First-principles data

Calculations on an In atom (neighbours O at 2.02, 2.05 and 2.07 Å; nearest metal Zn at 3.10 Å; 1.91 Å from the defect) with the most spin in its sphere at an O vacancy (charge +1; the missing O was bonded to 1 In and 2 Zn; nearest metals Zn at 1.8 Å, In at 1.9 Å, Zn at 1.9 Å, Zn at 2.9 Å and In at 3.0 Å) in amorphous mixed oxide of indium, gallium and zinc in the atomic proportions 1:1:4 with LAK on r2SCAN geometries (remark: not checked against measurements; a learned potential made the glass; the isotropic part lacks core polarization; this form is never the stable one in HSE06) yield a ¹¹⁵In Fermi contact hyperfine coupling of 1149 MHz, a ¹¹⁵In hyperfine coupling tensor principal component (smallest in magnitude) of 1077 MHz, a ¹¹⁵In HFCC (intermediate-magnitude principal component) of 1078 MHz and a ¹¹⁵In A-tensor principal value (largest by absolute value) of 1292 MHz.
With LAK on r2SCAN geometries, we obtain for an In atom (neighbours O at 2.10, 2.12, 2.16, 2.18 and 2.26 Å; nearest metal Zn at 2.88 Å; 2.52 Å from the defect) at an O vacancy (charge +1; the missing O was bonded to 3 In; nearest metals In at 2.1 Å, In at 2.3 Å, In at 2.5 Å, Ga at 3.2 Å and Zn at 3.6 Å) in amorphous InGaZnO4 of low density (4.75 g/cm³) (remark: not checked against measurements; a learned potential made the glass; it may ionize in a larger cell; the isotropic part lacks core polarization; this form is never the stable one in HSE06) a ¹¹⁵In Fermi contact hyperfine coupling of 615 MHz, a ¹¹⁵In hyperfine coupling tensor principal component (smallest in magnitude) of 607 MHz, a ¹¹⁵In HFCC (intermediate-magnitude principal component) of 608 MHz and a ¹¹⁵In A-tensor principal value (largest by absolute value) of 630 MHz.
Calculations on an In atom (neighbours O at 2.03, 2.10, 2.13, 2.23 and 2.31 Å; nearest metal Ga at 2.86 Å; 4.9 Å from the defect) at an O vacancy holding one H (charge 0; as H on metal; the missing O was bonded to 1 In and 2 Ga; nearest metals Ga at 1.9 Å, In at 2.1 Å, Ga at 2.6 Å, Zn at 2.7 Å and In at 3.3 Å) in amorphous mixed oxide of indium, gallium and zinc in the atomic proportions 1:2:1 with LAK on r2SCAN geometries (remark: not checked against measurements; a learned potential made the glass; the isotropic part lacks core polarization; this form is never the stable one in HSE06) yield a ¹¹⁵In Fermi contact hyperfine coupling of 68.6 MHz, a ¹¹⁵In hyperfine coupling tensor principal component (smallest in magnitude) of 64.5 MHz, a ¹¹⁵In HFCC (intermediate-magnitude principal component) of 65.3 MHz and a ¹¹⁵In A-tensor principal value (largest by absolute value) of 75.9 MHz.
Calculations on an In atom (neighbours O at 2.05, 2.12, 2.19, 2.22, 2.26 and 2.35 Å; nearest metal Zn at 3.02 Å; 4.73 Å from the defect) at an O vacancy (charge +1; the missing O was bonded to 2 In and 2 Zn; nearest metals Zn at 1.9 Å, In at 2.0 Å, In at 2.5 Å, Zn at 3.0 Å and Ga at 3.4 Å) in amorphous mixed oxide of indium, gallium and zinc in the atomic proportions 1:1:2 with HSE06 on r2SCAN geometries (remark: not checked against measurements; a learned potential made the glass; this method's Ga and In couplings were 30 to 70% too small in two measured radicals; the isotropic part lacks core polarization; this form is never the stable one in HSE06) yield a ¹¹⁵In Fermi contact hyperfine coupling of 87.4 MHz, a ¹¹⁵In hyperfine coupling tensor principal component (smallest in magnitude) of 84.6 MHz, a ¹¹⁵In HFCC (intermediate-magnitude principal component) of 85.2 MHz and a ¹¹⁵In A-tensor principal value (largest by absolute value) of 92.2 MHz.
Calculations on an In atom (neighbours O at 2.16, 2.19, 2.22, 2.22, 2.25 and 2.31 Å; nearest metal Zn at 3.33 Å; 5.82 Å from the defect) at an O vacancy (charge +1; the missing O was bonded to 4 In; nearest metals In at 1.9 Å, In at 2.2 Å, In at 2.7 Å, In at 2.7 Å and Zn at 3.1 Å) in amorphous indium-zinc oxide (1:1 In:Zn) with HSE06 on r2SCAN geometries (remark: not checked against measurements; a learned potential made the glass; it may ionize in a larger cell; this method's Ga and In couplings were 30 to 70% too small in two measured radicals; the isotropic part lacks core polarization; this form is never the stable one in HSE06) yield a ¹¹⁵In Fermi contact hyperfine coupling of 97.0 MHz, a ¹¹⁵In hyperfine coupling tensor principal component (smallest in magnitude) of 95.0 MHz, a ¹¹⁵In HFCC (intermediate-magnitude principal component) of 96.0 MHz and a ¹¹⁵In A-tensor principal value (largest by absolute value) of 100 MHz.
With r2SCAN, we obtain for an In atom (neighbours O at 2.08, 2.14, 2.19, 2.21, 2.31 and 2.41 Å; nearest metal Zn at 2.99 Å; 4.99 Å from the defect) at an O vacancy (charge +1; the missing O was bonded to 2 In, 1 Ga and 1 Zn; nearest metals In at 1.9 Å, Zn at 2.2 Å, Ga at 2.3 Å, In at 2.8 Å and Zn at 3.7 Å) in amorphous mixed oxide of indium, gallium and zinc in the atomic proportions 2:1:3 (remark: not checked against measurements; a learned potential made the glass; this method's Ga and In couplings were 30 to 70% too small in two measured radicals; the isotropic part lacks core polarization; this form is never the stable one in HSE06) a ¹¹⁵In Fermi contact hyperfine coupling of 147 MHz, a ¹¹⁵In hyperfine coupling tensor principal component (smallest in magnitude) of 143 MHz, a ¹¹⁵In HFCC (intermediate-magnitude principal component) of 144 MHz and a ¹¹⁵In A-tensor principal value (largest by absolute value) of 154 MHz.
Calculations on an In atom (neighbours O at 2.15, 2.18, 2.21, 2.25, 2.25 and 2.25 Å; nearest metal Zn at 2.98 Å; 3.53 Å from the defect) at an O vacancy (charge +1; the missing O was bonded to 2 In and 2 Zn; nearest metals In at 1.8 Å, Zn at 2.0 Å, In at 2.6 Å, Zn at 3.0 Å and Zn at 3.0 Å) in amorphous indium-zinc oxide (1:2 In:Zn) with HSE06 on r2SCAN geometries (remark: not checked against measurements; a learned potential made the glass; this method's Ga and In couplings were 30 to 70% too small in two measured radicals; the isotropic part lacks core polarization; this form is never the stable one in HSE06) yield a ¹¹⁵In Fermi contact hyperfine coupling of -35.8 MHz, a ¹¹⁵In hyperfine coupling tensor principal component (smallest in magnitude) of -34.9 MHz, a ¹¹⁵In HFCC (intermediate-magnitude principal component) of -36.1 MHz and a ¹¹⁵In A-tensor principal value (largest by absolute value) of -36.5 MHz.
Calculations on an In atom (neighbours O at 2.03, 2.07, 2.17, 2.23 and 2.25 Å; nearest metal In at 3.01 Å; 2.63 Å from the defect) at an O vacancy (charge +1; the missing O was bonded to 4 In; nearest metals In at 2.0 Å, In at 2.4 Å, In at 2.6 Å, In at 2.6 Å and Zn at 3.3 Å) in amorphous In-Ga-Zn oxide (In:Ga:Zn = 5:1:3) with r2SCAN (remark: not checked against measurements; a learned potential made the glass; it may ionize in a larger cell; this method's Ga and In couplings were 30 to 70% too small in two measured radicals; the isotropic part lacks core polarization) yield a ¹¹⁵In Fermi contact hyperfine coupling of 92.0 MHz, a ¹¹⁵In hyperfine coupling tensor principal component (smallest in magnitude) of 81.0 MHz, a ¹¹⁵In HFCC (intermediate-magnitude principal component) of 85.0 MHz and a ¹¹⁵In A-tensor principal value (largest by absolute value) of 109 MHz.
Calculations on an In atom (neighbours O at 2.10, 2.11, 2.13, 2.24 and 2.25 Å; nearest metal Zn at 3.06 Å; 2.46 Å from the defect) at an O vacancy (charge +1; the missing O was bonded to 1 In, 1 Ga and 1 Zn; nearest metals Ga at 1.9 Å, Zn at 2.4 Å, In at 2.5 Å, Zn at 2.9 Å and In at 3.5 Å) in amorphous mixed oxide of indium, gallium and zinc in the atomic proportions 4:2:3 with LAK on r2SCAN geometries (remark: not checked against measurements; a learned potential made the glass; it may ionize in a larger cell; the isotropic part lacks core polarization; this form is never the stable one in HSE06) yield a ¹¹⁵In Fermi contact hyperfine coupling of 92.0 MHz, a ¹¹⁵In hyperfine coupling tensor principal component (smallest in magnitude) of 88.0 MHz, a ¹¹⁵In HFCC (intermediate-magnitude principal component) of 89.0 MHz and a ¹¹⁵In A-tensor principal value (largest by absolute value) of 100 MHz.
Calculations on an In atom (neighbours O at 2.11, 2.14, 2.15, 2.27 and 2.53 Å; H at 1.87 Å; nearest metal Zn at 2.95 Å; 1.87 Å from the defect) at an O vacancy holding one H (charge 0; as H on metal; the missing O was bonded to 2 In, 1 Ga and 1 Zn; nearest metals Zn at 1.9 Å, Ga at 2.0 Å, In at 2.1 Å, In at 2.2 Å and Ga at 3.7 Å) in amorphous mixed oxide of indium, gallium and zinc in the atomic proportions 3:1:2 with HSE06 on r2SCAN geometries (remark: not checked against measurements; a learned potential made the glass; it may ionize in a larger cell; this method's Ga and In couplings were 30 to 70% too small in two measured radicals; the isotropic part lacks core polarization; this form is never the stable one in HSE06) yield a ¹¹⁵In Fermi contact hyperfine coupling of 337 MHz, a ¹¹⁵In hyperfine coupling tensor principal component (smallest in magnitude) of 323 MHz, a ¹¹⁵In HFCC (intermediate-magnitude principal component) of 324 MHz and a ¹¹⁵In A-tensor principal value (largest by absolute value) of 363 MHz.
Calculations on an In atom (neighbours O at 2.07, 2.08 and 2.09 Å; nearest metal In at 3.20 Å; 1.69 Å from the defect) with the most spin in its sphere at an O vacancy (charge +1; the missing O was bonded to 3 In; nearest metals In at 1.7 Å, In at 2.1 Å, In at 2.7 Å, In at 3.0 Å and In at 3.5 Å) in amorphous mixed oxide of indium, gallium and zinc in the atomic proportions 10:1:1 with r2SCAN (remark: not checked against measurements; a learned potential made the glass; the structure isn't a minimum in HSE06; this method's Ga and In couplings were 30 to 70% too small in two measured radicals; the isotropic part lacks core polarization; this form is never the stable one in HSE06) yield a ¹¹⁵In Fermi contact hyperfine coupling of 2895 MHz, a ¹¹⁵In hyperfine coupling tensor principal component (smallest in magnitude) of 2801 MHz, a ¹¹⁵In HFCC (intermediate-magnitude principal component) of 2803 MHz and a ¹¹⁵In A-tensor principal value (largest by absolute value) of 3082 MHz.
Calculations on an In atom (neighbours O at 2.05, 2.07, 2.11 and 2.12 Å; nearest metal Zn at 2.95 Å; 2.16 Å from the defect) at an O vacancy (charge +1; the missing O was bonded to 3 In; nearest metals In at 2.1 Å, In at 2.2 Å, In at 2.6 Å, In at 3.3 Å and Zn at 3.5 Å) in amorphous In-Ga-Zn oxide (In:Ga:Zn = 2:1:2) with r2SCAN (remark: not checked against measurements; a learned potential made the glass; this method's Ga and In couplings were 30 to 70% too small in two measured radicals; the isotropic part lacks core polarization; this form is never the stable one in HSE06) yield a ¹¹⁵In Fermi contact hyperfine coupling of 439 MHz, a ¹¹⁵In hyperfine coupling tensor principal component (smallest in magnitude) of 423 MHz, a ¹¹⁵In HFCC (intermediate-magnitude principal component) of 424 MHz and a ¹¹⁵In A-tensor principal value (largest by absolute value) of 471 MHz.